MnCoNi2B2 [Fmm2], (110) surface, 3.6 Å film by MACE-MPA-0 (machine-learned potential) => surface energy 2.14 J/m2
(100)-oriented B31 nickel monosilicide surface, 10.3 Å film by PET-OMat-S (machine-learned potential) => surface energy 1.97 J/m2